Computed values

Q: What does LDA give for KGeNO(100) surface (Pca2₁, No. 29) (11.5 Å film)?
A: The E_vac − E_VBM is 4.8 eV.

Task: estimate the HISS result for the (010) surface of AgSnInSe3 (Cmcm) (13.4 Å film).
Answer: E_vac − E_VBM 5.6 eV

Q: What does LDA give for InAl₂NAs₂(010) surface (Cm, No. 8) (3.7 Å film)?
A: The E_vac − E_VBM is 5.7 eV.

Task: estimate the rSCAN result for the (010) surface of Li2S (Pnma) (9.4 Å film).
Answer: E_vac − E_VBM 5.3 eV

Task: estimate the HISS result for Al₅NAs₄(010) surface (Cm, No. 8) (7.7 Å film).
Answer: E_vac − E_VBM 6.1 eV

Task: estimate the LDA result for Na₂LiRhH₆(110) surface (Fm3̄m, No. 225) (5.1 Å film).
Answer: E_vac − E_VBM 5.3 eV

Task: estimate the LDA result for the (110) surface of CaAuBi (F-43m) (4.8 Å film).
Answer: E_vac − E_VBM 3.2 eV

Task: estimate the r²SCAN result for LaO₂(010) surface (Amm2, No. 38) (5.6 Å film).
Answer: E_vac − E_VBM 5.0 eV